Formula & System & Method & Remark & Result \\
\hline
wurtzite GaN with Sr on 25% of the cation sites and Si on 25% of the cation sites & stress-free, one quasi-random Ga24Sr12Si12N48 cell, single domain & LDA & the same calculation in r2SCAN+rVV10 missed its lab check & piezoelectric charge coefficient (d31) -2.1 pm/V; piezoelectric charge coefficient (d15) -4.1 pm/V \\
aluminum-doped Hf$_{0.25}$Zr$_{0.75}$O$_{2}$ in the polar Pca2_1 phase, Al on 6.25% of cation sites with compensating V_O on 1.56% of O sites & zero stress, single Zr$_{23}$Hf$_{7}$Al$_{2}$O$_{63}$ SQS, single domain, axis 1 ∥ long axis, axis 3 ∥ P (fluorite reference) & r2SCAN+rVV10 & not checked against measurements & piezoelectric charge coefficient (d31) -3.5 pm/V; piezoelectric charge coefficient (d32) -3.3 pm/V; piezoelectric charge coefficient (d15) -3.9 pm/V; piezoelectric charge coefficient (d24) 14.4 pm/V \\
polar orthorhombic Hf$_{0.5}$Zr$_{0.5}$O$_{2}$ (space group Pca2_1) with 9.38% of the cations replaced by Sc and 9.38% by V & zero stress, single Hf$_{13}$Zr$_{13}$Sc$_{3}$V$_{3}$O$_{64}$ SQS, single domain, axis 1 ∥ long axis, axis 3 ∥ P (fluorite reference) & HSE06 & not checked against measurements; uncertain, as one strain is very soft & piezoelectric charge coefficient (d31) -4.2 pm/V; piezoelectric charge coefficient (d32) -1.1 pm/V; piezoelectric charge coefficient (d15) -18.0 pm/V; piezoelectric charge coefficient (d24) -3.6 pm/V \\